First-principles data

At the r2SCAN level, Cd12S9TeSe2 in No. 157 shows an energy of formation of -0.75 eV/atom.